{"compound": "Zn9Be2Mn2As2Te10", "space_group": "P42/nmc, No. 137", "method": "r2SCAN+rVV10", "E_f [eV atom⁻¹]": -0.5}
{"compound": "HfTaIr6", "space_group": "Fm-3m", "method": "r²SCAN", "E_f [eV atom⁻¹]": -0.8}
{"compound": "W3SiN6", "space_group": "P63/mcm, No. 193", "method": "r²SCAN", "E_f [eV atom⁻¹]": -0.4}
{"compound": "ScAs3Se6", "space_group": "R3, No. 146", "method": "r2SCAN+rVV10", "E_f [eV atom⁻¹]": -0.5}
{"compound": "ordered In0.375Al0.625As", "space_group": "C2, No. 5", "method": "HSE", "E_f [eV atom⁻¹]": -0.5}
{"compound": "Ca2Ag2SiO5", "space_group": "C2/m", "method": "r²SCAN", "E_f [eV atom⁻¹]": -2.3}
{"compound": "Cd3OsO6", "space_group": "Ia-3", "method": "r²SCAN", "E_f [eV atom⁻¹]": -1.2}
{"compound": "MnWO4", "space_group": "Cm", "method": "BEEF-vdW", "E_f [eV atom⁻¹]": -2.0, "expt.": "MnWO4 (P2/c): formation enthalpy = -312.5 kcal/mol, or -2.259 eV/atom (298 K, combustion calorimetry)"}
{"compound": "Ti6Mn6Fe3Ga2Si", "space_group": "C2/m", "method": "r²SCAN", "E_f [eV atom⁻¹]": -0.3}
{"compound": "Ga2TiO2", "space_group": "P2/m", "method": "r²SCAN", "E_f [eV atom⁻¹]": -1.9}
{"compound": "Sr3ZrO5", "space_group": "Pmc21, No. 26", "method": "r²SCAN", "E_f [eV atom⁻¹]": -3.3}
{"compound": "Ti4CoIr", "space_group": "Cmmm, No. 65", "method": "r²SCAN", "E_f [eV atom⁻¹]": -0.5}
{"compound": "CuNiF7", "space_group": "Imma", "method": "r²SCAN", "E_f [eV atom⁻¹]": -1.6}
{"compound": "Be3Al2C3", "space_group": "R-3m, No. 166", "method": "r2SCAN+rVV10", "E_f [eV atom⁻¹]": -0.2}
{"compound": "Cu3WSe5", "space_group": "P-1, No. 2", "method": "r2SCAN+rVV10", "E_f [eV atom⁻¹]": -0.3}
{"compound": "Sc2MnNi2Ga", "space_group": "P-3m1, No. 164", "method": "r²SCAN", "E_f [eV atom⁻¹]": -0.5}
{"compound": "Cu5AlO3S", "space_group": "P1, No. 1", "method": "r2SCAN+rVV10", "E_f [eV atom⁻¹]": -1.1}
{"compound": "TaNb2Te5", "space_group": "C2/m", "method": "r2SCAN+rVV10", "E_f [eV atom⁻¹]": -0.5}
{"compound": "TaNbSi2N6", "space_group": "C2/c", "method": "r²SCAN", "E_f [eV atom⁻¹]": -1.1}
{"compound": "Ag2CuO(SeO3)", "space_group": "P-1, No. 2", "method": "r2SCAN+rVV10", "E_f [eV atom⁻¹]": -0.6}
{"compound": "Rb3AgO(NO3)F", "space_group": "P-6, No. 174", "method": "r²SCAN", "E_f [eV atom⁻¹]": -1.3}
{"compound": "Mg2HgO3", "space_group": "P3m1, No. 156", "method": "r2SCAN+rVV10", "E_f [eV atom⁻¹]": -2.0}
{"compound": "ScWCu2C", "space_group": "P1, No. 1", "method": "r²SCAN", "E_f [eV atom⁻¹]": -0.2}
{"compound": "MgGeP2", "space_group": "Pna21, No. 33", "method": "r²SCAN", "E_f [eV atom⁻¹]": -0.4}